| Crystal | Symmetry | System | Functional | Remark | Result |
|---|---|---|---|---|---|
| intermetallic Ru2Co3 | #12 | - | DFT (PBEsol) | - | magnetic moment per atom 0.3 μ_B/atom |
| Hf2SnSe5Te | #8 | nanosheet, 2 layers | HSE06+D3 | - | calculated energy band gap 0.3 eV |
| Ba2FeNbO6 | Fm-3m | - | LAK | not the ground state | largest single-site spin moment (m_max) 4.159 μ_B |
| (110) intermetallic MgAgSn surface | #216 | 18.2 Å film | r2SCAN+SOC | - | E_vac − EF 4.3 eV |
| tantalum molybdenum sulfide TaMo2S6 | - | neutral S vacancy (next to 2 Mo and 1 Ta) in a sheet, 27-atom cell, from the pure elements | MS-PBEl | doubtful: it includes the strain energy of another functional's geometry | formation energy 2.7 eV |
| Hg2STe | #43 | - | DFT (PBEsol) | - | average volume per atom 30 Å³/atom |
| Zr2ZnAl | I4/mmm | - | r2SCAN meta-GGA | - | formation enthalpy -0.4 eV/atom |
| titanium lead oxide Ti6Pb2O | #164 | In substitutional on Pb, 1 in 6 | HSE06 hybrid DFT | doubtful: it includes the strain energy of another functional's geometry | ΔE_sub -0.3 eV |
| La3SbO7 | #63 | - | HISS | - | calculated widest band gap in the vicinity of the Fermi level 5.545 eV; calculated energy of the lowest unoccupied state relative to the highest occupied state 5.545 eV |
| HfMn2P2 | - | (100) film, about 8 Å thick (on the ordered crystal's own axes), with Re for the outermost Mn | DFT (PBEsol) | - | mean nearest-neighbour distance 2.316 Å; vertical distance between the top and bottom atoms 5.996 Å; distance from a substituent to the closest unsubstituted atom of the slab 2.262 Å |
| titanium manganese ruthenium silicide TiMnRuSi | #216 | neutral Ti-on-Mn antisite, 32-atom cell | r2SCAN meta-GGA | - | electronic DOS in a window of about ±0.4 eV centered on the Fermi energy 0.591 states/eV per atom; spin polarization near the Fermi level -76.29 %; net magnetic moment of the simulation cell (spin only) 4.883 μ_B; largest single-site spin moment (m_max) 1.098 μ_B |
| UIrAl | P-62m | (10-10) surface, 5.9 Å film | r2SCAN meta-GGA | - | magnetic moment per atom 0.9 μ_B/atom |